First-principles data

| formula | symmetry | system | functional | result |
|---|---|---|---|---|
| purple plague (AuAl2) | Fm-3m, cubic | +2.4% biaxial strain in the (001) plane, other dimensions held | SevenNet-l3i5 (machine-learned potential) | lowest optical phonon at the zone centre (negative if imaginary) 167.5 cm⁻¹ |
| ZrNbMo4 | P-3m1 | - | HSE06 | lowest optical phonon at the zone centre (negative if imaginary) 157.8 cm⁻¹ |
| SrScAgS3 | Cmcm | on the lattice of SrScAgSe3 | PBEsol | lowest optical phonon at the zone centre (negative if imaginary) -66.11 cm⁻¹; mean electronic relative permittivity 7.281; long-wavelength refractive index (mean over directions) 2.698 |
| HfTiVN3 | P3m1, trigonal | +0.8% biaxial strain in the (0001) plane | PET-OMat-S (machine-learned potential) | lowest optical phonon at the zone centre (negative if imaginary) 119.2 cm⁻¹ |